| compound | case | theory | remark | change in the ferromagnetic slab's spin moment on coating [μB per molecule] |
|---|---|---|---|---|
| bare Ni(111) | ordered monolayer of the phosphonic acid C12H11O3P (R-PO(OH)2 → RPO3H* + ½ H2, R = biphenyl-4-yl), 3.85 molecules per nm², 2 per cell | r2SCAN+rVV10 on rev-vdW-DF2 geometries | not checked against measurements; uncertain by about 0.2 μB | 0.1 |